First-principles data

rhombohedral Ba$_{2}$UTaS$_{6}$ [R-3m, no. 166] was studied in HSE06 hybrid DFT, where its calculated bandgap equals 0.0 eV.